DFT results

1. titanium(IV) nitride [Fd-3m]: DFT-r2SCAN magnetic moment 0.00 μB/atom
2. NiAlSb [Pmmn]: r²SCAN+rVV10 magnetic moment 0.00 μB/atom
3. Ir3Ru2Ti3Si2O20 [Cmmm]: r²SCAN+U (remark: the magnetic order is undecided) magnetic moment 0.04 μB/atom
4. InSi2Sb [Cc]: r²SCAN+rVV10 magnetic moment 0.00 μB/atom
5. Ru2P2Se [C2/m]: r²SCAN+rVV10 magnetic moment 0.02 μB/atom
6. Au4PCl [Cmcm]: r²SCAN+rVV10 magnetic moment 0.00 μB/atom
7. santarosaite (copper metaborate): r²SCAN+U (remark: the magnetic order is undecided) magnetic moment 0.10 μB/atom
8. MnMgF6 [R-3]: DFT-r2SCAN (remark: the magnetic order is undecided) magnetic moment 0.38 μB/atom
9. Co4Fe4MnTi3Si4 [Fm-3m]: DFT-r2SCAN magnetic moment 0.44 μB/atom
10. Au2ScCrS4 [C2/c]: DFT-r2SCAN magnetic moment 0.00 μB/atom
11. Y5C2As4 [C2/m]: r²SCAN+rVV10 magnetic moment 0.00 μB/atom
12. AlW20Si9 [I422]: DFT-r2SCAN magnetic moment 0.00 μB/atom